{"formula": "amorphous HfO₂ film surface with an areal OH density of 6.7/nm²", "case": "reaction O-H* + InMe3 → O-InMe2* + CH4 (InMe3 = trimethylindium) at a full inhibitor layer of aniline (bound by aniline + OH* → C6H6N* + H2O; 4.2 per nm²), less one molecule per cell,, 1.19 nm² periodic slab, gas held at 10 Pa", "xc": "transition-state theory on r2SCAN+rVV10", "remark": "not checked against measurements; one patch of a glass that a learned potential made; with estimated vibrations", "Arrhenius activation energy of the surface reaction starting from the adsorbed state at 250 °C [eV]": 0.27, "lg(A/s⁻¹) for the forward reaction of the adsorbed reactant, T = 250 °C": 9.6, "log10 of the first-order rate constant for reaction of the adsorbed species, in s⁻¹, at 250 °C": 7.0, "decadic logarithm of the reverse reaction rate constant, k in s⁻¹, at 250 °C": -5.6, "Arrhenius activation energy for product desorption into the gas phase at 250 °C [eV]": 0.08, "log10 of the product desorption prefactor in s⁻¹ (250 °C)": 12.9}